Simulation summary

We ran DFT-PBEsol on Fe2PCl (P3m1) (on the lattice of Co2PCl) and found that its mean nearest-neighbor separation is 2.175 Å and its ⟨d⟩ from the Fe site to its 4 NNs is 2.219 Å.
We ran DFT-PBE on a sheet of WMoO6 (strained +4.5% along both in-plane axes) and found that its mean nearest-neighbor separation is 1.784 Å, its thickness excluding van der Waals radii is 6.098 Å and its smallest first-neighbour distance of oxygen is 1.673 Å.